Simulation summary

According to ωB97M(2)//PBE0-D3(BJ), the gas-phase reaction HfCl3(NEt2) → HfHCl3 + EtN=CHMe (remark: not checked against measurements; the saddle lies below the separated products) has an activation enthalpy at 298 K (one step) of 172.2 kJ/mol.
According to ωB97M(2)//PBE0-D3(BJ), the gas-phase reaction GeCl4 + NH3 → GeCl3(NH2) + HCl (remark: not checked against measurements; the barrier from the reactants' complex may be much higher) has an activation enthalpy at 298 K (one step, from separated reactants) of 70.9 kJ/mol.
According to PBE0-D3(BJ), the gas-phase reaction AsEt3 + H2O → AsEt2(OH) + C2H6 (remark: not checked against measurements; the barrier from the reactants' complex may be much higher) has an activation enthalpy at 298 K (one step, from separated reactants) of 248.3 kJ/mol and an activation entropy at 298 K and 1 bar (one step, from separated reactants) of -145 J/(mol K).
According to PBE0-D3(BJ), the gas-phase reaction SnH3(OH) → SnH2 + H2O (remark: not checked against measurements) has an activation enthalpy at 298 K (one step) of 193.1 kJ/mol and an activation entropy at 298 K and 1 bar (one step) of -1 J/(mol K).
At the CCSD(T)//ωB97X-D3(BJ) level, the ligand redistribution TiI₄(g) + Si₂H₆(g) → TiHI₃(g) + SiH₃SiH₂I(g) (remark: not checked against measurements; its basis overbinds saddles with such heavy atoms, so the barrier is probably too low) shows an activation enthalpy at 298 K (from separated reactants, singlet path) of 104.0 kJ/mol.
At the r²SCAN-D4//PBE0-D3(BJ) level, the gas-phase reaction CoCp(cod) + NH3 → Co(NH2)(cod) + CpH (cod: 1,5-cyclooctadiene) (remark: not checked against measurements; the saddle lies below the separated products; the products need a change of spin; the barrier from the reactants' complex may be much higher) shows an activation enthalpy at 298 K (one step, from separated reactants) of 196.6 kJ/mol.
According to ωB97M-V//PBE0-D3(BJ), the gas-phase reaction W(NtBu)2H(NMe2) → W(NtBu)2 + HNMe2 (remark: not checked against measurements; the saddle lies below the separated products) has an activation enthalpy at 298 K (one step) of 221.0 kJ/mol, a Gibbs energy of activation at 298 K and 1 bar (one step) of 221 kJ/mol, a Gibbs energy of activation at 500 K and 1 bar (one step) of 222 kJ/mol and a Gibbs energy of activation at 700 K and 1 bar (one step) of 223 kJ/mol.
According to r²SCAN-D4//PBE0-D3(BJ), the gas-phase reaction SiMe3(NHSiMe3) + H2O → SiMe3(OH) + SiMe3(NH2) (remark: not checked against measurements; the barrier from the reactants' complex may be much higher) has an activation enthalpy at 298 K (one step, from separated reactants) of 99.5 kJ/mol.